{"compound": "Mn at the Σ7 (21-30)[0001] symmetric tilt grain boundary in hcp Ru", "system": "one solute atom per 0.61 nm²", "method": "RPBE", "remark": "the same calculation in r2SCAN missed its lab check", "segregation energy from a substitutional site in bulk Ru (negative if bound) (most stable site) [eV]": -0.43}